Simulation summary

HSE06 gives Ba4GeI4 (C2/m, monoclinic) a calculated Eg (direct) of 0.79 eV, a calculated band-gap energy (incl. SOC) of 0.75 eV and a calculated spin-orbit-corrected direct band-gap energy of 0.79 eV.
r2SCAN+U gives KCuF3 (P4/mbm) an absolute value of the nuclear quadrupole coupling constant of copper of 116 MHz and a highest nuclear quadrupole resonance frequency of copper of 61.1 MHz.
HSE06 gives yttrium ultraphosphate (P1, triclinic) a calculated VBM–CBM gap of 7.45 eV.
r2SCAN predicts that Ba2ZnOsO6 (Fm-3m, cubic) has a free-carrier plasma frequency of 1.48 eV, a root mean square (RMS) electron velocity on the Fermi surface of 1.41 ×10⁵ m/s, a ρ0 × λ of 34.1 ×10⁻¹⁶ Ω m² and a current spin polarisation P of 100 %.
r2SCAN gives Mn2FeRu (P4mm, tetragonal) a magnetization of 0.71 T and a spin polarisation P(EF) of -53 %.
r2SCAN+rVV10 gives C4H5BK2O7 (P212121, orthorhombic) an E_hull of 106 meV per atom, an energy of cohesion of 5.02 eV atom⁻¹ and a ρ_calc of 1.99 g cm⁻³.
r2SCAN gives Ti3Ni3Pt2 (Pmmm, orthorhombic) an elastic modulus c11 of 311 GPa, an elastic modulus c12 of 177 GPa, an elastic modulus c13 of 158 GPa, an elastic modulus c22 of 275 GPa, an elastic modulus c23 of 154 GPa and an elastic modulus c33 of 273 GPa.
r2SCAN gives Hf3IrC (Cmcm) a reflectivity (450 nm) of 46 %, a reflectivity (550 nm) of 50 %, a reflectivity (633 nm) of 53 % and a reflectivity (650 nm) of 54 %.
r2SCAN+rVV10 predicts that Eu-151 Mossbauer data on Eu3HgO (Pm-3m, cubic) has a δIS (Eu, rel. to EuF3) of -7.4 mm/s, an e²qQ for Eu of -26.95 mm/s, a principal component of the electric field gradient at the europium site of -21.4 ×10²¹ V/m² and a Eu quadrupolar asymmetry parameter ηQ of 0.00.
r2SCAN predicts that Y8GeSe4S3 (R-3m, rhombohedral) has a centre of gravity of the occupied Se 4p states with respect to the Fermi energy of -4.94 eV, a number of electrons in occupied 3p states per S atom of 4.6 and a centre of gravity of the occupied S 3p states with respect to the Fermi energy of -5.60 eV.
r2SCAN predicts that Fr3(SO4)2 (C2/m, monoclinic) has a S–O nearest-neighbor distance of 1.47 Å and a Fr–O nearest-neighbor distance of 3.20 Å.
r2SCAN predicts that Tb2Cu(SO4)2(TeO3)2 (P-1) has a bulk-to-shear modulus ratio of 1.65, a longitudinal wave velocity of 4.43 km/s, a S-wave velocity VS of 2.57 km/s, a Debye-averaged speed of sound of 2.85 km/s, a Debye temperature θD of 357 K and a minimum lattice thermal conductivity of 0.94 W m-1 K-1.